Calculated properties

crystal, space group, system, method, remark, result
rhombohedral ZnInGaO4, "R3m, no. 160", "Pb incorporated on the Ga sublattice, ordered host, 1×10²⁰ defects per cm³ in charge state +1, excluding free-carrier scattering", r2SCAN + T-matrix and Boltzmann transport, "this method missed its lab check on dopants that give free carriers; the real, disordered material conducts heat much less well", mean rate of pure mass-difference scattering of phonons by defects at 0.5 THz 0.024 ns⁻¹; mean rate of pure mass-difference scattering of phonons by defects at 1 THz 0.44 ns⁻¹; mean rate of pure mass-difference scattering of phonons by defects at 1.5 THz 3.2 ns⁻¹; mean rate of pure mass-difference scattering of phonons by defects at 2 THz 12 ns⁻¹; mean rate of pure mass-difference scattering of phonons by defects at 3 THz 24 ns⁻¹; mean rate of pure mass-difference scattering of phonons by defects at 4 THz 42 ns⁻¹
diamond cubic Si, "Fd-3m, no. 227", "substitutional I impurity, charge state +2, 1 unpaired electron, free-carrier scattering neglected, defect concentration 1 × 10²⁰ cm⁻³", r2SCAN + T-matrix and Boltzmann transport, this method missed its lab check on dopants that give free carriers; leaves out scattering by the defect's spin or reorientation, mean rate of pure mass-difference scattering of phonons by defects at 1 THz 0.39 ns⁻¹; mean rate of pure mass-difference scattering of phonons by defects at 1.5 THz 2.8 ns⁻¹; mean rate of pure mass-difference scattering of phonons by defects at 2 THz 16 ns⁻¹; mean rate of pure mass-difference scattering of phonons by defects at 3 THz 330 ns⁻¹; mean rate of pure mass-difference scattering of phonons by defects at 4 THz 88 ns⁻¹; mean rate of pure mass-difference scattering of phonons by defects at 6 THz 63 ns⁻¹